| formula | symmetry | case | theory | remark | substitution energy [eV] |
|---|---|---|---|---|---|
| ordered Zr0.75Ti0.25C | Pm-3m, no. 221 | chlorine on the carbon site (next to 6 Zr), 1-in-16 replacement | AM05 | doubtful: it includes the strain energy of another functional's geometry | 0.48 |
| SnSiTe | P4/nmm, no. 129 | bromine on the tellurium site, 1-in-8 replacement | r²SCAN+rVV10 | doubtful | -1.11 |
| ordered NbS0.75Se1.25 | P3m1, no. 156 | chlorine on the selenium site (site 5 of 5), 1-in-15 replacement | PET-OMAD-S (machine-learned potential) | doubtful: it includes the strain energy of another functional's geometry | -0.95 |
| Hg3Zn3S5Se | P3m1 | Ga substituting for Zn (site 3 of 3), 1 in 9 | DFT-PBEsol | - | 0.97 |
| SnGe2SiO8 | Imm2, no. 44 | antimony on the germanium site (site 1 of 2), 1-in-6 replacement | SCAN | doubtful: it includes the strain energy of another functional's geometry | 2.68 |
| SrAl2Si2 | P-3m1, no. 164 | tin on the aluminum site, 1-in-12 replacement | DFT-PBE | - | 0.71 |
| Ge5Si | P3m1, no. 156 | phosphorus on the silicon site, 1-in-4 replacement | MACE-MPA-0+D3(BJ) (machine-learned potential) | - | 0.01 |
| Ta2WMoC4 | C2, no. 5 | nitrogen on the carbon site (next to 2 Mo, 3 Ta and 1 W), 1-in-12 replacement | PET-OMAD-S (machine-learned potential) | - | -1.90 |
| BaPd2P2 | Fmmm, no. 69 | selenium on the phosphorus site (4-fold site), 1-in-12 replacement | DFT-PBEsol | - | -0.07 |
| ordered W0.5Mo0.5Se2 | P-3m1, no. 164 | antimony on the tungsten site, 1-in-6 replacement | DFT (LDA) | doubtful: it includes the strain energy of another functional's geometry | 4.43 |
| WTaTe4 | P-6m2, no. 187 | iron on the tantalum site, 1-in-4 replacement | DFT (LDA) | doubtful: it includes the strain energy of another functional's geometry | 0.67 |
| WC-type NbN | - | bismuth on the niobium site, 1-in-18 replacement | DFT-PBEsol | doubtful: it includes the strain energy of another functional's geometry | 6.21 |